DFT (r2SCAN) predicts that an O atom (bonded to 1 Ga and 3 Zn; 2.51 Å from the defect) at an O vacancy (charge 0; the missing O was bonded to 1 Ga and 3 Zn; nearest metals Zn at 1.4 Å, Ga at 1.7 Å, Zn at 1.9 Å, Zn at 2.4 Å and Zn at 3.4 Å) in amorphous Ga-Zn oxide (Ga:Zn = 1:2) (remark: such values missed their lab check; a learned potential made the glass; the sign means little, as η is near 1) has a ¹⁷O quadrupolar coupling constant C_Q of -2.15 MHz and a quadrupolar asymmetry parameter η_Q of 0.92.
optB88-vdW//rev-vdW-DF2 predicts that the reaction OCHCC(O)O* → CHCC(O)O* + O* on Ir(100) (remark: not checked against measurements) has a reaction energy for separately adsorbed reactants and products of 0.26 eV.
r2SCAN+rVV10 gives the band of the Zn-O stretch of O bonded to Hf and Zn (the higher in wavenumber of 2 such; one mode per cell) at the reacting site after the step Hf-O-H* + ZnEt2 → Hf-O-ZnEt* + C2H6 (earlier: HfCl4 binds at O-H and loses Cl as HCl, then H2O replaces the grafted group's Cl with OH, releasing HCl (three times)) on α-cristobalite SiO2(101) with 4.9 single silanols per nm² (1.6 nm² cell) (remark: the product may have lower forms) an average length of the stretching bonds of 1.862 Å and a Cartesian IFC between the bonded atoms in the bond direction of 12.4 eV/Å².
LAK on r2SCAN geometries gives an O atom (bonded to 2 Ga and 1 Zn; 3.78 Å from the defect) at interstitial H (charge +1; as a hydroxyl; nearest metals Ga at 2.4 Å, Zn at 2.5 Å, Ga at 2.6 Å, Zn at 3.1 Å and Zn at 3.1 Å) in gallium zinc oxide (amorphous, 1 Ga per 1 Zn) (remark: such values missed their lab check; a learned potential made the glass; includes a lasting rearrangement of the glass) a ¹⁷O quadrupolar coupling constant C_Q of 3.81 MHz.
DFT (r2SCAN) gives a Zn atom (bonded to 4 O; 3.86 Å from the defect) at interstitial H (charge -1; as a hydroxyl; nearest metals Ga at 2.2 Å, Ga at 2.5 Å, Zn at 2.6 Å, Zn at 2.6 Å and Zn at 2.9 Å) in amorphous Ga-Zn oxide (Ga:Zn = 1:5) (remark: such values missed their lab check; a learned potential made the glass; it may ionize in a larger cell; metals trap two of the electrons, and in HSE06 such forms are almost never as stable as charge +1) a ⁶⁷Zn C_Q of 22.9 MHz and a quadrupolar asymmetry parameter η_Q of 0.56.
r2SCAN on HSE06 geometries gives a defect pair of a Mg substitutional on Hf and a N substitutional on O in monoclinic hafnium oxide (charge 0, spin 1/2, on the O site with 3 Hf at a mean 2.08 Å, about C1 symmetry, nucleus: Hf with 6 O at 2.04 to 2.27 Å and 1 N at 2.24 Å, 2.24 Å from the atom with the most spin) a Voronoi spin population of the atom of -0.004 electrons.
r2SCAN+rVV10 predicts that one HCl molecule in amorphous phase of GeS2 (at one cell's bottleneck, in a ring of 12 Ge and 12 S atoms, centred 2.68 Å from the nearest atom of the undisturbed glass, closest contact H to S 2.26 Å, at the transition state) (remark: a learned potential made the glass; for the intact gas, which may also react with the glass; the top is approximate, as no saddle converged) has a highest harmonic normal-mode frequency of the gas species with the glass network fixed of 2700 1/cm, a harmonic vibrational frequency of the guest's 2nd highest mode with the glass atoms frozen of 400 1/cm, a 3rd highest harmonic frequency of the guest (host atoms fixed) of 160 1/cm, an ω_harm of the guest (4th highest mode, fixed host) of 150 1/cm and an ω_harm of the guest (5th highest mode, fixed host) of 110 1/cm.
HSE06 on r2SCAN geometries gives an In atom (bonded to 6 O; 2.86 Å from the defect) at interstitial H (charge -1; as a hydroxyl; nearest metals Ga at 2.3 Å, Ga at 2.3 Å, Ga at 2.7 Å, In at 2.8 Å and In at 2.9 Å) in a-InGaZnO (In:Ga:Zn = 2:3:1) (remark: such values missed their lab check, which had only other elements; a learned potential made the glass; metals trap two of the electrons, and in HSE06 such forms are almost never as stable as charge +1) a ¹¹⁵In nuclear quadrupole coupling constant (C_Q) of -167 MHz.